Computed values

ThSi2-type YSi2; rMS-RPBEl; density of states within about 0.4 eV of the Fermi level: 0.414 states/eV per atom